An inhibitor layer of butanal (bound by butanal → C4H7O* + H*) on bare C54-TiSi2(001) slab (1.57 nm² cell, 0.6 molecules per nm²) was studied in r²SCAN+rVV10 (remark: the slab has a lower form), where its mean length of the C-Ti bonds to the surface equals 2.58 Å, its mean length of the C-Si bonds to the surface equals 2.01 Å, its mean length of the O-Ti bonds to the surface equals 1.87 Å, its mean Bader charge of a molecule's largest adsorbed fragment equals -1.78 e and its change in the cell's dipole moment from the uninhibited surface (positive if its positive end points outward) equals 0.16 e Å.